Simulation summary

HfSi₅N₈ (Pm), +3.6% biaxial strain in the (001) plane, other dimensions held / GFN1-xTB (tight binding) (remark: doubtful) / mean electron effective mass: 5.34 electron masses
La₃AlO₆ (Cm) / DFT-PBE / mean electron effective mass: 0.70 electron masses
ZrTi₃O₈ (C222), +3.6% shear strain between [100] and [010] / DFT-PBE (remark: doubtful: the cells may differ in a second way, such as a distortion that only some of them made, so their differences needn't come from the stated change) / mean electron effective mass: 0.72 electron masses
Mo₄S₄SeTe₃ (Pm), -0.5% biaxial strain in the (001) plane / r²SCAN+D3(BJ) (remark: doubtful) / mean electron effective mass: 0.71 electron masses